First-principles data

Within r²SCAN, diffusion of Cl along the Σ3 (112) symmetric tilt grain boundary with a [1-10] tilt axis in bcc W (remark: this method missed its lab check; metastable, as the host can rebuild around the defect) is found to have a relative stability of the Cl interstitial/interstitialcy (energy above the lowest-energy Cl state there) of 1.92 eV.
The reaction O-SiH3* + iPrOH → O-SiH2(OiPr)* + H2 (co-reactant's ligand exchange; following O-H* + SiH3(NiPr2) → O-SiH3* + HNiPr2; the grafted Si is bonded to one O of the surface) on α-cristobalite SiO2(101) at a hydroxyl coverage of 4.9 nm⁻² (one OH per silanol Si) (A_cell = 1.63 nm²) was studied in RPBE//r2SCAN+rVV10 (remark: r2SCAN+rVV10 missed its lab check on barriers; a higher saddle may lie on the way), where its barrier height ΔE‡ referenced to the adsorbed reactant state equals 1.68 eV, its transition-state energy relative to the separated reactants equals 1.33 eV and its reverse barrier from the adsorbed products equals 2.10 eV.
One H2O molecule in amorphous-phase SnO2 (at rest in the deepest energy well of a single cell, centered 1.91 Å from the closest atom of the undisturbed matrix, with a closest contact of 1.34 Å between H and O) was studied in r2SCAN+rVV10 (remark: a learned potential made the glass; for the intact gas, which may also react with the glass), where its sum of the net Bader charges of the molecule's atoms equals 0.02 e, its largest bond distance within the molecule equals 1.068 Å, its maximum displacement d_max of any glass atom equals 0.66 Å and its E_strain (glass) equals 0.98 eV.
Vacancy-mediated migration of copper in cubic AlSc (No. 221) (substitutional on the Sc site, paired with a Sc vacancy, chemical potentials limited by the elemental phases or spontaneous vacancy formation, competing compounds neglected) was studied in optB86b-vdW on r2SCAN geometries (remark: the same calculation in r2SCAN missed its lab check; the whole cell distorts, so it may depend on the cell's size; may not be converged with the cell's size; an upper bound; diffusion in real samples may be far faster), where its Ea for diffusion, equilibrium cv, Sc-rich equals 2.65 eV and its Ea for diffusion, equilibrium cv, Al-rich equals 1.70 eV.